{"compound": "AgAlMg2S4", "space_group": "I-42m, #121", "method": "PET-MAD-S 1.6 (machine-learned potential)", "bulk modulus [GPa]": 63}